Computed values

Calculations on gallium antimonide (GaSb) (I4mm) (at 1.5 GPa) with rVV10 yield a mean atomic volume of 26.3 Å³ per atom.